{"formula": "diopside (MgCaSi2O6)", "sg": "C2/c", "case": "(010)-oriented surface", "xc": "r2SCAN+rVV10", "surface formation energy [J/m2]": 1.30}
{"formula": "Nb2CsO4", "sg": "Pmm2", "xc": "DFT-r2SCAN", "E_f [eV/atom]": -2.57}
{"formula": "KSr4GdYAlB6O18", "sg": "P1", "xc": "DFT-r2SCAN", "bulk modulus B [GPa]": 82}
{"formula": "PaYBa2O6", "sg": "Fm-3m", "xc": "r2SCAN+rVV10", "net spin moment [μ_B/atom]": 0.00}
{"formula": "Ta3W12MoN24", "sg": "P-31m", "xc": "DFT-PBEsol", "E_f [eV/atom]": -0.74}
{"formula": "Sc2Ni2Cu5", "sg": "C2/m", "xc": "DFT-PBEsol", "average energy of a set of vacancies [eV]": 1.56}
{"formula": "CaY2HfSe6", "sg": "C2/m", "xc": "an optimally tuned hybrid (PBE-based)", "tuned short-range Fock exchange fraction α [%]": 35.3, "spread of the Wannier function used for tuning [Å²]": 2.54}
{"formula": "Nd2As3Se2", "sg": "C2/m", "xc": "r2SCAN+rVV10", "average surface energy of the equilibrium crystal shape [J/m2]": 0.69, "fraction of the Wulff shape covered by the predominant {hkl} family [%]": 31, "Wulff shape flatness": 1.32, "particle elongation (Gibbs–Wulff construction)": 1.01, "sphericity of the equilibrium crystal shape": 0.88, "formation energy at a particle size of 5 nm [eV/atom]": -1.252}